1. ML α-In₂Se₃, at -2% biaxial strain, in a form with sixfold metals and the middle anion moved along a lattice vector, on the polar form's lattice: r²SCAN (remark: not checked against measurements) energy relative to the polar form 5.60 meV per 5-atom cell
2. HfSiO4 (I41/amd), F on O's site next to a vacancy of Hf, charge -3, Cs symmetry: PBEsol at r2SCAN's lattice bond length F-Si (at the defect) 1.627 Å
3. the gas-phase ion-pair formation e⁻ + Sc(SH)3 → Sc(SH)2⁺ + SH⁻ + e⁻: B2GP-PLYP-D3(BJ)//ωB97X-D3(BJ) (remark: not checked against measurements) thermochemical threshold energy at 0 K 8.52 eV
4. gas-phase dissociation Ti(OtBu) → Ti + OtBu: B2GP-PLYP-D3(BJ)//ωB97X-D3(BJ) (remark: not checked against measurements; a ground state's spin is unsure; spin-contaminated) bond dissociation energy at 0 K 3.98 eV
5. wurtzite GaN (P6₃mc), gallium self-interstitial (Gaᵢ), total magnetization (μB): 1 for q = +2, 0 for q = +1: HISS mass-weighted displacement ΔQ between the charge states (+2/+1) 6.38 amu^½ Å, largest displacement of an atom between the charge states (+2/+1) 0.68 Å
6. amorphous InGaZnO4, In atom (bonded to 6 O; 3.89 Å from the defect) at an O vacancy holding one H (charge +1; as H on metal; the missing O was bonded to 2 In and 2 Zn; nearest metals Zn at 1.9 Å, In at 2.0 Å, In at 2.4 Å, Zn at 2.5 Å and Zn at 3.8 Å): LAK on r2SCAN geometries (remark: such values missed their lab check, which had only other elements; a learned potential made the glass) quadrupole coupling C_Q of ¹¹⁵In 279 MHz
7. the gas-phase reaction B(NEt2)3 + H2O → B(NEt2)2(OH) + HNEt2: r2SCAN-D4//PBE0-D3(BJ) (remark: not checked against measurements) reaction enthalpy at 298 K -34.8 kJ/mol
8. pseudomorphic Al₀.₅Ga₀.₅N/GaN(0001), model's 72 N atoms bonded to four Ga in the GaN in a stack: PBEsol on HSE06 geometries (remark: atoms' shifts narrowly missed their lab check; one small model of the interface; the alloy is an ordered stand-in) mean initial-state N 1s binding-energy shift (relative to the mean line inside the GaN) 0.01 eV, lowest initial-state N 1s binding-energy shift (relative to the mean line inside the GaN) -0.11 eV, highest initial-state N 1s binding-energy shift (relative to the mean line inside the GaN) 0.10 eV
9. HF* ⟶ F* + H* dissociation on the Si-terminated (111) facet of TiSi₂ (C54 phase): r2SCAN+rVV10//rev-vdW-DF2 (remark: the same calculation in rev-vdW-DF2 missed its lab check) activation barrier from the adsorbed reactant 0.28 eV, energy of the transition state relative to the gas-phase reactant 0.05 eV
10. gaseous Cu(OAc), name: (acetato)copper: B2GP-PLYP-D3(BJ)//ωB97X-D3(BJ) (remark: not checked against measurements; the double hybrid and the other functionals disagree) vertical ionization energy 9.73 eV, adiabatic ionization energy 9.22 eV
11. adsorbate-free rutile-type TiO₂(110), ligand transfer O* + SOCl2 → O-SOCl* + Cl*, which hands Cl to a top Ti atom (originally bonded to 5 O), 1.15 nm² supercell: transition-state theory on r2SCAN+rVV10 (remark: not checked against measurements; sensitive to the slab's thickness) log10 of the rate constant of crossing the barrier in s⁻¹ (from the adsorbed state, 150 °C) 9.5, log10 of the rate constant of crossing the barrier in s⁻¹ (from the adsorbed state, 250 °C) 10.0, log10 of the rate constant of crossing the barrier in s⁻¹ (from the adsorbed state, 350 °C) 10.3
12. dissociative ionization of gaseous Ni(C₂H₄)(CO) to Ni(C₂H₄)⁺ + CO + 2e⁻ by electron impact: B2GP-PLYP-D3(BJ)//ωB97X-D3(BJ) (remark: not checked against measurements) thermochemical threshold energy at 0 K 10.03 eV
13. SiCl₂N(C(CH₃)(NCH₃))(CH₃)* → Me-amd* + SiCl₂* on the Ni/Si-terminated NiSi(111) surface, Me-amd: N,N'-dimethylacetamidinate: RPBE//rev-vdW-DF2 activation barrier from the adsorbed reactant 0.51 eV
14. amorphous In-Ga-Zn oxide (In:Ga:Zn = 4:2:3), O atom (bonded to 1 In and 2 Zn; 2.22 Å from the defect) at an O vacancy (charge +2; the missing O was bonded to 2 In and 2 Ga; nearest metals Ga at 2.3 Å, In at 2.3 Å, Ga at 2.6 Å, In at 2.6 Å and In at 3.4 Å): HSE06 on r2SCAN geometries (remark: such values missed their lab check; a learned potential made the glass; the sign means little, as η is near 1) quadrupole coupling C_Q of ¹⁷O -4.58 MHz
15. rutile TiO₂ with 2 B_Ti and 1 V_O per 8-f.u. cell, stress-free P1 cell, most stable atomic arrangement found, axes from the ideal rutile unit cell (a ≤ b): r2SCAN+rVV10 (remark: this method missed its lab check; the rutile cell is probably only metastable; the cell is polar, so this may be a frozen ferroelectric's response; undoped rutile TiO2 comes out much too soft) soft-mode frequency along a 137 cm-1, soft-mode frequency along b 138 cm-1, soft-mode frequency along c 302 cm-1, soft-mode share of the ionic permittivity along a 0.11, soft-mode share of the ionic permittivity along b 0.14, soft-mode share of the ionic permittivity along c 0.16
16. hydroxylated monoclinic ZrO₂(1̄11) facet bearing 4.5 bridging OH groups per square nanometer, reaction O-[C5H13O2Si]* + Hf(NMe2)4 → O-Hf(NMe2)3* + [C5H13O2Si]NMe2* (Hf(NMe2)4 = tetrakis(dimethylamido)hafnium) at a full inhibitor layer of trimethoxy(propyl)silane (bound by Si(nPr)(OMe)3 + H* → SiC5H13O2* + CH4O; 2.3 per nm²), less one molecule per cell,, A = 1.33 nm², P = 10 Pa: transition-state theory on HSE06-D3(BJ)//r2SCAN+rVV10 (remark: not checked against measurements; from a constrained structure, not a true saddle; the product can fall back, so it assumes a further step that takes 1 s; the true top may be higher; with estimated vibrations) log10 of the net rate per site in s⁻¹, ignoring competing reactions (150 °C) -26.9, log10 of the net rate per site in s⁻¹, ignoring competing reactions (250 °C) -21.8, log10 of the net rate per site in s⁻¹, ignoring competing reactions (350 °C) -20.3